Calculated properties

AgCl$_6$Cs$_2$Rh (Fm$\bar{3}$m) by EV93 => median energy of the optical transitions 4.268 eV
F$_6$InLi$_2$Na (R3) by vdW-DF3-opt1 (remark: doubtful: it includes the strain energy of another functional's geometry) => formation energy -2.86 eV/atom
NiAs-type baria, at 4 GPa by HSE06 => change in volume -4.766 %
Ba$_2$O$_4$Ta (I4/mmm) by TM => volume 16.0 Å³/atom